Crystal & System & Theory & Remark & NQCC C_Q for ¹⁷O [MHz] \\
\hline
amorphous InGaZnO4 quenched at 270 K/ps & O atom (bonded to 1 In, 1 Ga and 2 Zn; 3.78 Å from the defect) at an O vacancy (charge 0; the missing O was bonded to 1 In and 2 Ga; nearest metals Ga at 1.7 Å, In at 2.0 Å, Ga at 2.1 Å, Ga at 3.0 Å and Zn at 3.3 Å) & HSE06 on r²SCAN geometries & such values missed their lab check; a learned potential made the glass & 3.25 \\
amorphous In-Zn oxide (In:Zn = 1:1) & O atom (bonded to 1 In and 3 Zn; 3.65 Å from the defect) at interstitial H (charge +1; as a hydroxyl; nearest metals Zn at 2.3 Å, Zn at 2.5 Å, In at 2.7 Å, Zn at 2.7 Å and In at 2.9 Å) & HSE06 on r²SCAN geometries & such values missed their lab check; a learned potential made the glass; includes a lasting rearrangement of the glass & -1.63 \\